First-principles data

| crystal | symmetry | case | theory | remark | result |
|---|---|---|---|---|---|
| WO3 | No. 14 | niobium incorporated on the tungsten sublattice | HSE06 | this charge state isn't settled | shortest Nb–O separation, defect charge +3 1.78 Å; off-center distance of the Nb dopant, charge state +3 0.88 Å; shortest Nb–O separation, defect charge +2 1.81 Å; off-center distance of the Nb dopant, charge state +2 0.50 Å; shortest Nb–O separation, defect charge -1 1.79 Å; off-center distance of the Nb dopant, charge state -1 0.04 Å |
| gaseous Pt(OAc)2 | - | name: bis(acetato)platinum | PBE0-D3(BJ)//ωB97X-D3(BJ) | not checked against measurements | VIE 8.80 eV; adiabatic ionization energy 8.60 eV; AEA 1.34 eV; anion VDE 3.28 eV |
| (-111)-oriented monoclinic HfO2 after surface hydroxylation (2.3 × 10¹⁴ terminal and 2.3 × 10¹⁴ bridging OH groups/cm²) | - | surface Hf atom (bonded to 6 O, and to O of the adsorbate; 1.8 Å below the adsorbate-free surface's top heavy atom) beside intact adsorbed MeOH, at a coverage of 0.76/nm² | HSE06 ΔSCF on r²SCAN+rVV10 geometries | its lab check passed, but had no case like this; its calibration, in a metal, may not carry over; less sure for a transition metal in a compound | Hf 4f7/2 core-electron binding energy (CEBE) from the adsorbate-free substrate's vacuum level on a scale anchored to one measured line 21.50 eV |
| Si adatom on the Si termination of R-3m-CaSi2(0001) | - | ideal surface with the energetically preferred termination | r2SCAN | not checked against measurements; this ideal face wouldn't be stable in equilibrium | effective formation energy with chemical potentials set by the stoichiometric bulk crystal at 300 °C 0.16 eV |